A Ga atom (bonded to 5 O; 3.97 Å from the defect) at an O vacancy holding one H (charge +1; as H on metal; the missing O was bonded to 1 In and 2 Ga; nearest metals Ga at 1.9 Å, In at 2.5 Å, Ga at 2.9 Å, Ga at 2.9 Å and Ga at 3.3 Å) in a-In–Ga–Zn–O with cation ratio In:Ga:Zn = 1:4:1 was studied in LAK on r2SCAN geometries (remark: such values missed their lab check; a learned potential made the glass), where its nuclear quadrupole coupling constant C_Q of ⁷¹Ga equals -10.8 MHz.
Within LAK on r2SCAN geometries, a Ga atom (bonded to 4 O; 2.45 Å from the defect) at interstitial H (charge +1; as a hydroxyl; nearest metals Ga at 2.4 Å, Ga at 2.5 Å, In at 2.5 Å, In at 2.6 Å and Zn at 3.3 Å) in InGaZnO4 (amorphous) (remark: such values missed their lab check; a learned potential made the glass; the sign means little, as η is near 1) is found to have a nuclear quadrupole coupling constant C_Q of ⁷¹Ga of 15.7 MHz.
Within DFT-r2SCAN, a Ga atom (neighbours O at 1.82, 1.84, 1.90 and 1.91 Å; nearest metal In at 3.17 Å; 2.36 Å from the defect) at interstitial H (charge +1; as a hydroxyl; nearest metals Ga at 2.4 Å, In at 2.7 Å, Ga at 3.0 Å, Ga at 3.0 Å and In at 3.1 Å) in amorphous ternary oxide containing indium and gallium in a mole ratio of 1 to 1 (remark: such values missed their lab check; a learned potential made the glass) is found to have a nuclear quadrupole coupling constant C_Q of ⁷¹Ga of -23.9 MHz and an EFG asymmetry parameter η of 0.20.
A Ga atom (bonded to 5 O; 3.70 Å from the defect) at an O vacancy holding one H (charge +1; as H on metal; the missing O was bonded to 3 Ga; nearest metals Ga at 1.7 Å, Ga at 2.0 Å, Ga at 2.0 Å, Ga at 2.9 Å and Ga at 3.1 Å) in amorphous Ga2O3 was studied in DFT-r2SCAN (remark: such values missed their lab check; a learned potential made the glass; the sign means little, as η is near 1), where its nuclear quadrupole coupling constant C_Q of ⁷¹Ga equals -16.5 MHz and its EFG asymmetry parameter η equals 0.99.
A Ga atom (bonded to 4 O; 3.98 Å from the defect) at interstitial H (charge -1; as H on metal; nearest metals Zn at 1.7 Å, Zn at 1.7 Å, Ga at 2.8 Å, Ga at 3.0 Å and Ga at 3.4 Å) in a-In–Ga–Zn–O with cation ratio In:Ga:Zn = 1:3:2 was studied in HSE06 on r2SCAN geometries (remark: such values missed their lab check; a learned potential made the glass; usually not the lowest form at this charge), where its nuclear quadrupole coupling constant C_Q of ⁷¹Ga equals 18.2 MHz.
A Ga atom (with a share of the trapped electrons; neighbours O at 1.85, 1.87 and 1.96 Å; nearest metal In at 2.74 Å; 3.33 Å from the defect) at interstitial H (charge -1; as a hydroxyl; nearest metals In at 2.5 Å, In at 2.7 Å, Zn at 2.7 Å, In at 2.8 Å and Ga at 3.0 Å) in a-In–Ga–Zn–O with cation ratio In:Ga:Zn = 2:1:1 was studied in HSE06 on r2SCAN geometries (remark: such values missed their lab check; a learned potential made the glass; metals trap two of the electrons, and in HSE06 such forms are almost never as stable as charge +1; includes a lasting rearrangement of the glass; the sign means little, as η is near 1), where its nuclear quadrupole coupling constant C_Q of ⁷¹Ga equals -16.1 MHz and its EFG asymmetry parameter η equals 0.97.
A Ga atom (bonded to 4 O; 3.34 Å from the defect) at interstitial H (charge -1; as H on metal; nearest metals Ga at 1.6 Å, Ga at 2.3 Å, Zn at 2.6 Å, Zn at 3.1 Å and Zn at 3.3 Å) in amorphous In-Ga-Zn oxide (In:Ga:Zn = 1:3:6) was studied in LAK on r2SCAN geometries (remark: such values missed their lab check; a learned potential made the glass; usually not the lowest form at this charge), where its nuclear quadrupole coupling constant C_Q of ⁷¹Ga equals 23.0 MHz.
Within LAK on r2SCAN geometries, a Ga atom (bonded to 4 O at 1.81 to 1.89 Å) (the 2nd highest in coupling of 3 such) in a-In–Ga–Zn–O with cation ratio In:Ga:Zn = 1:2:1 (quenched sample no. 4, free of defects) (remark: such values missed their lab check; a learned potential made the glass) is found to have a nuclear quadrupole coupling constant C_Q of ⁷¹Ga of -12.4 MHz.
A Ga atom (bonded to 5 O; 3.94 Å from the defect) at interstitial H (charge +1; as a hydroxyl; nearest metals In at 2.5 Å, Zn at 2.7 Å, In at 2.8 Å, Ga at 2.9 Å and In at 3.1 Å) in a-In–Ga–Zn–O with cation ratio In:Ga:Zn = 2:1:2 was studied in DFT-r2SCAN (remark: such values missed their lab check; a learned potential made the glass), where its nuclear quadrupole coupling constant C_Q of ⁷¹Ga equals 12.2 MHz and its EFG asymmetry parameter η equals 0.82.
Within r2SCAN with semicore states, a Ga atom (bonded to 5 O at 1.92 to 2.04 Å) in amorphous ternary oxide containing indium and gallium in a mole ratio of 3 to 1 (quenched sample no. 1, free of defects) (remark: such values missed their lab check; a learned potential made the glass) is found to have a nuclear quadrupole coupling constant C_Q of ⁷¹Ga of 17.8 MHz.
A Ga atom (bonded to 4 O and 1 H; to 5 O without the defect; 1.94 Å from the defect) at an O vacancy holding one H (charge +1; as H on metal; the missing O was bonded to 2 Ga and 1 Zn; nearest metals Ga at 1.9 Å, Ga at 2.0 Å, Ga at 3.2 Å, Ga at 3.3 Å and Zn at 3.5 Å) in amorphous Ga-Zn oxide (Ga:Zn = 5:1) was studied in DFT-r2SCAN (remark: such values missed their lab check; a learned potential made the glass), where its nuclear quadrupole coupling constant C_Q of ⁷¹Ga equals -22.4 MHz and its EFG asymmetry parameter η equals 0.70.
Within LAK on r2SCAN geometries, a Ga atom (bonded to 6 O; to 5 O without the defect; 2.38 Å from the defect) at interstitial H (charge -1; as a hydroxyl; nearest metals Ga at 2.4 Å, Ga at 2.4 Å, In at 2.5 Å, In at 2.6 Å and Ga at 3.0 Å) in amorphous ternary oxide containing indium and gallium in a mole ratio of 1 to 5 (remark: such values missed their lab check; a learned potential made the glass; metals trap two of the electrons, and in HSE06 such forms are almost never as stable as charge +1) is found to have a nuclear quadrupole coupling constant C_Q of ⁷¹Ga of -15.3 MHz.